First-principles data

With r2SCAN meta-GGA, we obtain for a (100) thin film of TiSi (thickness ≈ 7 Å, Hf substituted for the outermost Ti) a density of states within about 0.2 eV of the Fermi level of 0.451 states/eV per atom.
Calculations on Pb4Pt (P4/nbm) with r²SCAN+SOC yield a density of states within about 0.2 eV of the Fermi level of 0.475 states/eV per atom.
Calculations on NiCo(11-20) surface (R-3m) (thickness t = 3.7 Å) with r²SCAN+rVV10 yield a density of states within about 0.2 eV of the Fermi level of 1.027 states/eV per atom and a largest spin moment on one atom of 2.067 μB.
With r²SCAN+rVV10, we obtain for SnNi(001) surface (Pnma) (thickness t = 8.7 Å) a density of states within about 0.2 eV of the Fermi level of 0.629 states/eV per atom.